Simulation summary

HSE06 predicts that tantalum sulfide (Ta2S) (Pbcm, no. 57) has a calculated band gap Eg of 0.00 eV.
r²SCAN predicts that CoZn7 (Fm-3m) has a calculated band gap Eg of 0.00 eV.
HSE06 gives C28H46Li2N4 (P-1, no. 2) a calculated band gap Eg of 1.20 eV.
HSE06 predicts that Ge1 Se3 Si1 (P-31m, no. 162) has a calculated band gap Eg of 0.00 eV.
HSE06 gives Cl3 Cu1 H2 O2 Pb2 (I41/acd, no. 142) a calculated band gap Eg of 3.25 eV.
HSE06 predicts that cesium iridium oxide (CsIrO3) (P63/mmc, no. 194) has a calculated band gap Eg of 0.00 eV.
r²SCAN predicts that Mn3SeS3 (I-43m) has a calculated band gap Eg of 0.00 eV.
HSE06 gives C17H16O4 (P1, no. 1) a calculated band gap Eg of 3.98 eV.